{"formula": "LuAl", "sg": "Pm-3m", "case": "uniaxial [001] strain of +1.6%", "xc": "r²SCAN", "density [g/cm³]": 7.849, "mean distance to the nearest neighbour [Å]": 3.028, "shortest distance from Al to its first shell of neighbours [Å]": 3.028, "longest distance from Al to its first shell of neighbours [Å]": 3.028, "mean transverse strain [%]": -0.645}